Calculated properties

compound & symmetry & method & result \\
\hline
Ir2FeIn & Fm-3m & PBEsol+SOC & average DOS within approximately ±0.2 eV of the Fermi level 0.923 states/eV per atom; maximum atom-resolved spin moment 3.134 Bohr magnetons; maximum absolute m_orb over all atomic sites 0.069 Bohr magnetons \\
Sc2Hf5N3 & R-3m & DFT-r2SCAN & average DOS within approximately ±0.2 eV of the Fermi level 0.618 states/eV per atom \\
Al5NiCu4 & P4/mmm & optB88-vdW & average DOS within approximately ±0.2 eV of the Fermi level 0.242 states/eV per atom \\
La4SbP2S & P2/m & DFT-r2SCAN & average DOS within approximately ±0.2 eV of the Fermi level 0.299 states/eV per atom; G_VRH 42.17 GPa; Young's modulus (Voigt–Reuss–Hill average) 105.6 GPa; Poisson's ratio (Voigt–Reuss–Hill average) 0.252; speed of sound (longitudinal, polycrystalline) 4.812 km/s; transverse acoustic velocity vT in polycrystalline form 2.772 km/s \\